DFT results

compound & symmetry & system & theory & remark & result & experiment \\
\hline
rhombohedral Sn₂Cd₃SSe₄ & R3m & - & r2SCAN & - & near-Fermi-level density of states (DOS, window half-width ≈ 0.2 eV) 0.044 states/eV per atom & - \\
trigonal Ca₂Ni₃ & P3̄m1 & - & HSE06 & - & near-Fermi-level density of states (DOS, window half-width ≈ 0.2 eV) 0.587 states/eV per atom; polycrystalline shear modulus in the Voigt-Reuss-Hill approximation 20.78 GPa; aggregate Young's modulus Y (VRH) 53.47 GPa; elastic constant C11 123.2 GPa; elastic constant C12 48.95 GPa; elastic constant C13 6.37 GPa & - \\
B2 RhAl & Pm-3m & -3% biaxial strain in the (110) plane, other dimensions held & GW (G₀W₀@PBEsol) & - & near-Fermi-level density of states (DOS, window half-width ≈ 0.2 eV) 0.212 states/eV per atom; avg. Fermi velocity vF 6.075 10⁵ m/s & - \\
rhombohedral Mg₃Cu₃In & R3̄m & at the lattice parameters of Mg₃Rh₃In & MS0 & doubtful & near-Fermi-level density of states (DOS, window half-width ≈ 0.2 eV) 0.315 states/eV per atom & - \\
rock-salt titanium(III) nitride & Fm3̄m & +1.5% (001) biaxial strain & LDA & - & near-Fermi-level density of states (DOS, window half-width ≈ 0.2 eV) 0.406 states/eV per atom; avg. Fermi velocity vF 7.194 10⁵ m/s; isotropically averaged Drude plasma energy 7.826 eV; ħω_p,ab 7.755 eV; Drude plasma frequency for light polarized along c 7.966 eV; direction-averaged ρλ 5.989 10⁻¹⁶ Ω m² & unstrained TiN (Fm-3m): plasma energy = 7 eV \\
rhombohedral MoZn₂ & R3̄m & at the lattice parameters of MoPd₂ & HSE06 & - & near-Fermi-level density of states (DOS, window half-width ≈ 0.2 eV) 0.393 states/eV per atom; avg. Fermi velocity vF 5.373 10⁵ m/s & - \\
tetragonal Fe₂Ni₃Au & P4/mmm & at the lattice parameters of Fe₂Ni₃Cu & HSEsol & - & near-Fermi-level density of states (DOS, window half-width ≈ 0.2 eV) 0.363 states/eV per atom; near-EF spin polarization -44.01 %; maximum local spin moment 3.295 μB & - \\
hexagonal Mg₃AgAl₃Ge₂ & P6̄2m & - & SCAN+rVV10 & - & near-Fermi-level density of states (DOS, window half-width ≈ 0.2 eV) 0.296 states/eV per atom & - \\